With r2SCAN with half a core hole, we obtain for an O atom (neighbours Ga at 1.77 Å (which has 4 O), In at 2.13 Å (4 O), In at 2.14 Å (6 O); 2.95 Å from the defect) at an O vacancy (charge 0; the missing O was bonded to 3 Ga; nearest metals Ga at 1.5 Å, In at 2.2 Å, Ga at 2.8 Å, Ga at 2.9 Å and Ga at 3.4 Å) in amorphous ternary oxide containing indium and gallium in a mole ratio of 1 to 2 (remark: such values missed their lab check; a learned potential made the glass) a shift of the onset of the O K-edge absorption (relative to the same atom without the defect) of -0.31 eV and a shift of the centroid of the O K-edge absorption (relative to the same atom without the defect) of 0.09 eV.

Calculations on gaseous Sb(vinyl)Cl2 (name: dichloro(vinyl)antimony) with binary-encounter-Bethe (BEB) theory on G0W0 levels//ωB97X-D3(BJ) (remark: not checked against measurements) yield a total electron-impact ionization cross section at 10 eV of 0.0135 Å², a total electron-impact ionization cross section at 12 eV of 0.619 Å², a total electron-impact ionization cross section at 15 eV of 2.98 Å², a total electron-impact ionization cross section at 20 eV of 6.98 Å², a total electron-impact ionization cross section at 30 eV of 12.3 Å² and a total electron-impact ionization cross section at 50 eV of 16.1 Å².

Calculations on the etch step *Al + *OH + HF(g) + HF(g) → *Al-F + HF(g) + H2O(g) (HF turning OH into H2O, with a second HF as the proton's relay) on hydroxylated Al2O3(0001) facet (alpha phase, bridge-site OH at 15.3 per nm²) (1.37 nm² cell) with r2SCAN+rVV10 (remark: not checked against measurements; a barrierless path may exist; a better way to the gas may need less; a higher saddle may lie on the way; a lower path may exist; a surface atom is also pulled from its site; the saddle covers only a later part of the step) yield an overall barrier (largest rise from any state to a later one, desorption included) of 3.41 eV.

With RPBE//rev-vdW-DF2, we obtain for the reaction AlHF* → AlF* + H* on Al-terminated NiAl(100) an activation barrier from the adsorbed reactant of 0.35 eV.